{"formula": "Ti4MoN4", "sg": "I4/m, #87", "case": "(100) facet, 9.9 Å slab", "xc": "DFT-PBEsol", "electronic density of states near the Fermi level (within about 0.2 eV) [states/eV per atom]": 0.554}
{"formula": "Cr5B6", "sg": "Cmmm, #65", "case": "Fe_Cr center (site 2 of 3), 1/20 substitution", "xc": "DFT-PBEsol", "substitution energy E_sub [eV]": 0.48}
{"formula": "CsCl-type CsH", "sg": "Pm-3m", "case": "(110) surface, 13.1 Å film", "xc": "vdW-DF-C09", "surface energy per unit area [J m-2]": 0.35}
{"formula": "La2Pd3CuAl4", "sg": "P-4m2, #115", "case": "Al_Pd (q = 0) center (4-fold site), 30-site supercell", "xc": "SOGGA", "electronic density of states near the Fermi level (within about 0.4 eV) [states/eV per atom]": 0.683}
{"formula": "BaCa2Mg2Sn2", "sg": "R-3m, #166", "case": "Zn_Mg center, 1/8 substitution", "xc": "DFT-PBEsol", "substitution energy E_sub [eV]": -0.03}
{"formula": "La2TiIr4Ge3", "sg": "P-4m2, #115", "case": "H_i (q = 0) center, 30-atom simulation cell, with respect to the elemental phases", "xc": "DFT-PBEsol", "E_form [eV]": -0.24}
{"formula": "YCuBC", "sg": "P4/nmm, #129", "xc": "OFR2", "calculated energy band gap [eV]": 0.00}
{"formula": "GdWO4Cl", "sg": "C2/m, #12", "case": "Te_Cl center, 1/4 substitution", "xc": "DFT-PBEsol", "M_tot per cell [μ_B]": 29, "largest on-site spin moment [μ_B]": 6.876}